At the DD-RSH-CAM level, barium-site cerium in tetragonal BaTiO3 (remark: the perfect host is probably unstable at 0 K; less sure for a partly filled d or f shell; not checked against measurements) shows a transition level above valence band (+2/+1) of 2.06 eV, a transition level below conduction band (+2/+1) of 2.26 eV, a transition level above valence band (+1/0) of 3.69 eV and a transition level below conduction band (+1/0) of 0.63 eV. At the r2SCAN+rVV10 level, the etch step PF3(g) → F (on 1 Ti) + PF2 (on 1 O and 1 Ti) (PF3 breaking its P-F bond) on pristine tetragonal SrTiO3(001) with TiO2 termination (1.21 nm² cell) shows a Bader charge of the reacting Ti atom at the transition state of 2.31 e, a Bader charge of the reacting O atom at the transition state of -1.28 e, a Bader charge of the reacting P atom at the transition state of 2.31 e and a Bader charge of the reacting F atom at the transition state of -0.81 e. According to RPBE, a Si₂Ge≡Si• centre near the interface of SiO2 on Si0.5Ge0.5(001) pseudomorphically strained to Si (0.8 Å into the Si0.5Ge0.5 from interface 2, total charge 0, reaction: Si• + HCl → Si-Cl + H) (remark: one path at one site in one model; the released atom ends up bonded, not free; not checked against measurements) has an energy of the initial state relative to the neutral dangling bond alone and HCl in the gas of 1.95 eV and an energy of the final state relative to the neutral dangling bond alone and HCl in the gas of 1.00 eV. At the r²SCAN level, Ga on Zr's site next to Si on Zr's site in monoclinic ZrO2 (P21/c) (charge -1, C1 symmetry, local vibrational mode: the highest of 3) shows a share of the mode's kinetic energy (on the defect's Si) of 0.35, a share of the mode's kinetic energy (on an O 1.66 Å from the defect's Si) of 0.33 and a share of the mode's kinetic energy (on an O 1.65 Å from the defect's Si) of 0.24. At the RPBE on r2SCAN geometries level, Rh migration by the vacancy mechanism in NiSi (Pnma) (on Ni's site, paired with a vacancy of Ni, axes b < a < c) (remark: not checked against measurements) shows a solute-vacancy binding energy (positive if they attract) of 0.03 eV. According to r2SCAN ΔSCF, an In atom (with a share of the trapped electrons; neighbours O at 2.14, 2.19, 2.30, 2.31 and 2.33 Å; nearest metal Ga at 2.73 Å; 1.95 Å from the defect) at an O vacancy holding one H (charge -1; as H on metal; the missing O was bonded to 2 In and 1 Ga; nearest metals Ga at 1.6 Å, In at 1.9 Å, In at 2.4 Å, In at 3.1 Å and Ga at 3.1 Å) in amorphous oxide of In and Ga in the atomic ratio 2:1 (remark: not checked against measurements; a learned potential made the glass; metals trap two of the electrons, and in HSE06 such forms are almost never as stable as charge +1; without the cell's charged background, about 0.2 eV higher per unit of positive charge) has a core-level In 3d binding-energy shift (relative to its element's mean in the defect-free film) of -0.35 eV. According to binary-encounter-Bethe (BEB) theory on G0W0 levels//ωB97X-D3(BJ), gaseous BCl2(NH3) (name: amminedichloroboron) (remark: not checked against measurements) has an electron-impact ionization rate coefficient (Maxwellian electrons, kT = 2 eV) of 7.6e-16 m³/s, an electron-impact ionization rate coefficient (Maxwellian electrons, kT = 3 eV) of 4.4e-15 m³/s, an electron-impact ionization rate coefficient (Maxwellian electrons, kT = 5 eV) of 2.3e-14 m³/s and an electron-impact ionization rate coefficient (Maxwellian electrons, kT = 10 eV) of 1e-13 m³/s. At the ωB97M-V//ωB97X-D3(BJ) level, gaseous IrO(acac)(cod) (acac: acetylacetonate, cod: 1,5-cyclooctadiene) shows a ground-state spin multiplicity of 3. At the LAK on r2SCAN geometries level, Ge-doped cubic SrTiO3 (Pm-3m) with 3.7% of the Ti sites substituted (6.2×10²⁰ cm⁻³) (periodic array of neutral dopants, at the undoped r2SCAN lattice, no spin-orbit coupling) (remark: not checked against measurements) shows a shift of the valence band edge on doping (aligned at the host's cores) of 0.009 eV, a spectral weight kept by the valence band edge of 100 %, a share of the valence band edge on Ge of 0.0 %, a shift of the conduction band edge on doping (aligned at the host's cores) of 0.023 eV, a spectral weight kept by the conduction band edge of 88 % and a share of the conduction band edge on Ge of 0.0 %. At the RPBE//r2SCAN+rVV10 level, the reaction PH3(g) → PH2* + H* (dissociative adsorption; PH2 goes to the Al atom and H to the Sb atom) at two bonded surface atoms (bare Al and bare Sb) on bare AlSb(110) (1.61 nm² cell) (remark: not checked against measurements) shows an adsorption energy before reaction (negative if bound) of -0.43 eV, a reaction energy (from the separated reactants to the product) of 0.27 eV and a reaction energy (from the separated reactants to the product, at the best site found) of -0.06 eV. According to rev-vdW-DF2, a 4-layer InSe slab in the AbbA/CaaC/AbbA/BaaB stacking order (sites lettered from the bottom, anions in capitals) (remark: not checked against measurements; sensitive to the choice of valence shells) has an interlayer binding energy (per interface) of 15.74 meV/Å². According to r2SCAN on HSE06 geometries, a gallium-on-phosphorus antisite in cubic GaP (charge 0, spin 1, about C3v symmetry, nucleus: P with 4 Ga at 2.36 to 2.37 Å, 3.86 Å from the atom with the most spin, mean of 6 alike) (remark: the ground state is unsure) has a net spin on the atom (in its Voronoi cell) of 0.066 electrons.